First-principles data

| crystal | space group | system | functional | remark | result |
|---|---|---|---|---|---|
| NiAs-type CoS | P63/mmc | (10-10) surface, 11.4 Å film | r2SCAN | - | mean distance to the nearest neighbour 2.250 Å; distance between the film's outermost nuclei 10.32 Å; shortest distance between two atoms 2.183 Å |
| ordered CuGaS0.5Te1.5 | C2, No. 5 | Cu-site Hg, 1 in 8 | r2SCAN+SOC | doubtful: it includes the strain energy of another functional's geometry | substitution energy 1.24 eV |
| CuLaO3 | R-3c, No. 167 | Cu-site Ag, 1 in 8 | r2SCAN | - | density of states within about 0.4 eV of the Fermi level 0.243 states/eV per atom |
| Pt2NiAg | R-3m | (11-20) surface, 4.1 Å film | PBEsol | - | surface energy 2.09 J/m² |
| BaSe2S | P-421m | (100) surface, 3.5 Å film | HSE03 | - | ionization potential 4.64 eV |
| ordered IrBiTe0.25S0.75 | R3, No. 146 | - | M06-HF | - | theoretical band gap 5.38 eV |
| CdC4N2H4Cl2 | C2/m, No. 12 | (100) surface plane, 11.5 Å film | r2SCAN | - | surface energy 0.08 J/m² |
| PtIr2Ge4 | C2/m, No. 12 | (001) surface plane, 11.3 Å film | SOGGA | doubtful: it includes the strain energy of another functional's geometry | surface energy 1.54 J/m² |